Computed values

r²SCAN gives cubic MnAl3As4 (space group P-43m, no. 215) a bulk modulus K of 69 GPa.